First-principles data

According to r2SCAN+U, wurtzite manganous oxide has a ΔHf of -1.97 eV atom⁻¹. As measured, MnO (cubic, Fm-3m) has a formation enthalpy of -385.1 kJ/mol (298 K).
At the DFT (r2SCAN) level, CsCl-type LuIr shows a ΔHf of -1.01 eV atom⁻¹. In the lab, it shows a formation enthalpy of -171 kJ/mol (298 K, high temperature calorimetry).
According to DFT (r2SCAN), Mn2Fe9Co9 (P4/mmm) has a ΔHf of -0.21 eV atom⁻¹.
According to DFT (r2SCAN), Ba2ZnWO6 (barium zinc tungstate) (Fm-3m, No. 225) has a ΔHf of -2.71 eV atom⁻¹.
At the r2SCAN+U level, AlCrO3 (R-3) shows a ΔHf of -2.87 eV atom⁻¹.
According to DFT (r2SCAN), Y2Mn2GaSi (P4mm) has a ΔHf of -0.59 eV atom⁻¹.
According to DFT (r2SCAN), Ag6Mo2O7IF3 (P3m1) has a ΔHf of -1.35 eV atom⁻¹.
According to r2SCAN+U, NaLiFe2O4 (I-4, No. 82) has a ΔHf of -1.83 eV atom⁻¹.